Calculated properties

Task: estimate the HSE06 on r²SCAN geometries result for an O atom (bonded to 4 In; 3.48 Å from the defect) at an O vacancy (charge 0; the missing O was bonded to 4 In; nearest metals In at 1.9 Å, In at 2.2 Å, In at 2.3 Å, In at 2.7 Å and In at 3.9 Å) in non-crystalline In–Ga–Zn oxide with [In]:[Ga]:[Zn] = 4:1:1 (remark: such values missed their lab check; a learned potential made the glass).
Answer: ¹⁷O quadrupole coupling C_Q (eQV_zz/h) -3.87 MHz

Task: estimate the RPBE//rev-vdW-DF2 result for Mo(N(CH3)2)4 adsorbed on Si-terminated tetragonal MoSi2(112) precovered with 3.6 N(CH3)2 per nm² (surface cell area 1.65 nm²) (remark: the same calculation in rev-vdW-DF2 missed its lab check on clean surfaces; an adsorbed state may be short-lived; it binds differently on the clean surface).
Answer: ΔΔE_ads vs. clean surface (positive = weaker binding) 0.61 eV